| Compound | Space group | Case | Method | Remark | Result |
|---|---|---|---|---|---|
| amorphous ternary oxide containing indium and zinc in a mole ratio of 2 to 1 | - | O atom (bonded to 2 In and 1 Zn at 1.93 to 2.24 Å), defect-free, melt-quenched sample 2 | LAK on r2SCAN geometries | such values missed their lab check; a learned potential made the glass | ¹⁷O quadrupole coupling C_Q (eQV_zz/h) 5.00 MHz |
| short-circuited RuO₂(101)/P4mm-PbZr₀.₅Ti₀.₅O₃(001)/RuO₂(101) heterostructure with O-terminated RuO₂ at both interfaces | - | 11 cation planes thick, ending in PbO, ordered alloy, rutile RuO2 strained to fit the film, single domain | RPBE on r2SCAN+rVV10 geometries | the same calculation in r2SCAN+rVV10 missed its lab check; the electrode is strained by up to 5.5%; an interface reacted; includes any change in the interface's bonding | Δφ_Bn on switching P from pointing toward the electrode to pointing away from it 0.78 eV |
| atomic F adsorbed on Si0.5Ge0.5(100)-(2×1), with one H on each dimer atom | - | coverage of 0.82 nm⁻² | HSE06-D3//r2SCAN+rVV10 | not checked against measurements; one random arrangement of the alloy; a bond of the surface opens | adsorption energy, negative when adsorption is favourable -3.73 eV; adsorption energy using one-half the total energy of free F₂ as the zero -2.96 eV |
| titanium (Ti) | P6₃/mmc | randomly distributed C interstitials, N_defects/N_sites = 12.0/100 | r2SCAN on PBEsol geometries | - | rough proportion of the projected density of states (PDOS) at the Fermi energy due to titanium 99 %; rough proportion of the projected density of states (PDOS) at the Fermi energy due to carbon 1 % |
| gas-phase dissociation SiMe(OEt)⁻ → SiMe + OEt⁻ | - | - | ωB97M-V//ωB97X-D3(BJ) | not checked against measurements; more diffuse functions might bind the anion more; the ion is at best metastable | 0 K dissociation energy 3.16 eV |
| gaseous GeH2(NMe2)2 | - | name: bis(dimethylamino)germane | ωB97X-D3(BJ) | - | energy of zero-point vibrations 4.935 eV |
| hydroxylated (1̄11) face of monoclinic-phase HfO₂ bearing 2.3 terminal and 2.3 bridging OH groups per square nanometer | - | C atom (bonded to 3 H and N; one of 8 alike) of intact adsorbed Zr(NMe2)4, surface coverage 0.76 nm⁻² | HSE06 ΔSCF on r2SCAN+rVV10 geometries | not checked against measurements; at best metastable, as a reacted form is lower | C 1s XPS chemical shift referenced to carbon bonded to 3 H and N in gaseous tetrakis(dimethylamido)zirconium(IV) -0.72 eV |
| CN* → C* + N* on Al/Sc-terminated Al₃Sc(111) | - | - | harmonic transition-state theory on rev-vdW-DF2 | this method missed its lab check on barriers; the surface itself rearranges | log10(k_1/s⁻¹), forward step, T = 200 °C 5.7; log10(k_1/s⁻¹), forward step, T = 300 °C 7.0; log10(k_1/s⁻¹), forward step, T = 400 °C 8.0 |
| amorphous phase of In-Ga-Zn-O with 1:2:1 cation stoichiometry | - | O atom (bonded to 1 Ga and 2 Zn at 1.83 to 1.94 Å), defect-free, melt-quenched sample 4 | LAK on r2SCAN geometries | such values missed their lab check; a learned potential made the glass | ¹⁷O quadrupole coupling C_Q (eQV_zz/h) 4.58 MHz |
| wurtzite GaN containing 8.33 at.% yttrium relative to total cations | - | (0001) film, +2% biaxial strain, one Ga₄₄Y₄N₄₈ SQS | LDA | not checked against measurements | static dielectric constant in the c-plane, strain-clamped 10.93; ε_33^S (static) 12.34 |
| amorphous phase of In-Ga-Zn-O with 1:3:2 cation stoichiometry | - | Zn atom (bonded to 4 O; to 3 O without the defect; 3.06 Å from the defect) at an O vacancy (charge 0; the missing O was bonded to 3 In and 1 Ga; nearest metals Ga at 1.7 Å, In at 2.2 Å, In at 2.5 Å, In at 2.6 Å and Zn at 3.1 Å) | r²SCAN | such values missed their lab check; a learned potential made the glass | ⁶⁷Zn C_Q 21.0 MHz; EFG tensor asymmetry 0.79 |
| free pair of neutral niobium and bismuth atoms | - | energies in the center-of-mass system, classical scattering by the repulsive branch of the lowest state identified | scalar-relativistic MP2 | not checked against measurements; less sure, as one determinant describes the pair poorly | diffusion cross section at 100 eV 5.88 Å²; diffusion cross section at 300 eV 3.72 Å²; diffusion cross section at 1000 eV 2.11 Å²; diffusion cross section at 3000 eV 1.17 Å² |
| amorphous InGaZnO4 (cooled at 3 K/ps) | - | H atom (neighbours In at 1.76 Å (which has 4 O); nearest O at 2.41 and 2.54 Å) at an O vacancy holding two H (charge 0; as two H on metals; the missing O was bonded to 1 In, 1 Ga and 2 Zn; nearest metals Ga at 1.9 Å, Zn at 2.2 Å, In at 2.4 Å, Zn at 2.5 Å and Ga at 3.5 Å) | r²SCAN | such values missed their lab check, which had only other elements; a learned potential made the glass | ²H quadrupolar coupling constant (C_Q) 0.055 MHz; EFG tensor asymmetry 0.07 |
| Mo(321) surface reaction C2(ad) → 2 C(ad) | - | - | r2SCAN+rVV10//rev-vdW-DF2 | not checked against measurements | energy of reaction with all species adsorbed separately 0.34 eV |
| gaseous Si(NH2)(NMe2)⁺ | - | doublet, cation of: amido(dimethylamido)silicon | ωB97X-D3(BJ) | - | energy of zero-point vibrations 2.996 eV |
| SiHCl* ⟶ SiH* + Cl* at the Si-terminated (011) facet of RhSi (MnP structure type, lattice constants b < a < c) | - | - | harmonic transition-state theory on r2SCAN+rVV10//rev-vdW-DF2 | the same calculation in rev-vdW-DF2 missed its lab check on barriers | log10(k_1/s⁻¹), forward step, T = 200 °C 9.2; log10(k_1/s⁻¹), forward step, T = 300 °C 9.8; log10(k_1/s⁻¹), forward step, T = 400 °C 10.3; log₁₀(k_−1/s⁻¹), reverse step, per site with θ = 1 for each reacting adsorbate, T = 300 °C 9.2 |